Q: What does PBE+U give for Gd2SmFe6Ni3 [R-3m]?
A: The mean atomic volume is 15.5 Å³ per atom.

Task: estimate the DFT-PBE result for Ag1 Bi2 [P6/mmm].
Answer: mean atomic volume 28.7 Å³ per atom

Q: What does PBE+D3(BJ) give for W3MoS8 [P-6m2]?
A: The mean atomic volume is 17.4 Å³ per atom.

Q: What does DFT-PBEsol give for C1 N4 Si2 [Aea2] (-1.2% biaxial strain in the (001) plane)?
A: The mean atomic volume is 13.1 Å³ per atom.